* ferroelectric orthorhombic hafnium oxide, Ta–Y defect pair (TaHf–YHf), charge +1, spin 1/2, about C1 symmetry, nucleus: Hf with 7 O at 2.03 to 2.28 Å, 4.53 Å from the atom with the most spin: HSE06 (remark: the electron may be partly the host's own; the isotropic part lacks core polarization) principal component of A(¹⁷⁷Hf) with the smallest absolute value 0.28 MHz, ¹⁷⁷Hf principal hyperfine coupling constant (middle by magnitude) 0.44 MHz, ¹⁷⁷Hf principal hyperfine coupling constant (largest in magnitude) 6.48 MHz